Computed values

[r2SCAN+rVV10] SiO2(101) (α-cristobalite, 4.9 single silanols/nm²), band of the Si-O stretch of OH bonded to Si (mixed with the bend of OH bonded to Si; motion of the slab's own bonds; the lower in wavenumber of 2 such; 2 modes per cell) at the reacting site after the step O-H* + HfCp2Me2 → O-Hf(C5H5)2Me* + CH4, 1.6 nm² surface cell (remark: the product may have lower forms): average bond length for the stretching mode = 1.624 angstrom, bond-parallel Cartesian force constant k_∥ between the two bonded atoms = 27.2 eV/Å², portion of the band attributable to the stated motion = 42 %